DFT results

According to r²SCAN, orthorhombic BaCu(PO4)Cl (P212121, #19) has an electron DOS effective mass of 13 m_e, an effective density of states in the conduction band at room temperature of 1.2e+21 cm⁻³, an energy distance to the next-lowest conduction band with the same spin orientation of 0.00 eV, a hole effective mass of 6.7 m_e, an effective hole mass for density of states calculations of 6.6 m_e and an effective density of states at the valence band edge at room temperature of 4.3e+20 cm⁻³.